monoclinic Cs3La3S3Te2Se (space group Cm, monoclinic); r2SCAN; hole mass (harmonic mean over directions): 0.773 m_e